formula  case  method  remark  result
Ge(100)-(2×1) with every dimer capped by one SH and one H, the SH groups aligned on one side of the row  surface S atom (bonded to Ge, and to In of the adsorbate; accepting an H bond from S; 0.1 Å below the adsorbate-free surface's top heavy atom) beside the adsorbed product of the step S-H* + InMe3 → S-InMe2* + CH4, areal coverage of 0.78 per square nanometer  r²SCAN ΔSCF on r²SCAN+rVV10 geometries  its lab check passed, but had no case like this; the product may have lower forms  EB(S 2p3/2) (adsorbate-free surface E_vac = 0, calibrated to one experimental line) 165.93 eV
amorphous InGaO_x (In/Ga = 1/5)  O atom (bonded to 1 In and 3 Ga; 3.20 Å from the defect) at interstitial H (charge +1; as a hydroxyl; nearest metals Ga at 2.5 Å, In at 2.6 Å, Ga at 2.6 Å, Ga at 2.7 Å and In at 2.8 Å)  HSE06 on r²SCAN geometries  such values missed their lab check; a learned potential made the glass  ¹⁷O quadrupolar coupling constant C_Q 5.36 MHz
hydroxylated α-cristobalite SiO₂(101) (single silanols, 4.9 OH/nm²)  band of the bend of OH bonded to Si (the lower in wavenumber of 2 such; 2 modes per cell) at the reacting site before the step Ta-O-H* + HfCl4 → Ta-O-HfCl3* + HCl (earlier: TaCl5 binds at O-H and loses Cl as HCl, then H2O replaces the grafted group's Cl with OH, releasing HCl (four times)), 1.6 nm² surface cell  r²SCAN+rVV10  not checked against measurements  surface-normal component of the infrared intensity per cell 3.4 km/mol
vitreous ZrO₂  reaction Zr-O + CH3OH → Zr-OCH3 + H-O of one molecule with one Zr-O bond, molecular precursor state for attack at Zr bonded to 6 O, leaving O bonded to 3 Zr at 130° and 132° to the target bond, a single 2.02 Å bond selected for low TS energy  r²SCAN+rVV10  a learned potential made the glass; other bonds change too  Bader charge on Zr at the site of attack 2.65 e; q_Bader(leaving O) -1.33 e; Bader charge of the oxygen from the molecule -1.26 e; Bader charge of the transferred hydrogen 0.64 e